Computed values

## clean (110) surface of molybdenum, Se atom (bonded to 2 H, and to 2 Mo of the surface) of intact adsorbed H2Se, coverage 0.89 per nm²
PBEsol ΔSCF on r2SCAN+rVV10 geometries results
remark: not checked against measurements; at best metastable, as a reacted form is lower
shift in Se 3d5/2 core ionisation energy (binding energy plus adsorbate-free surface work function) relative to selenium attached to 2 H in H2Se gas: -1.55 eV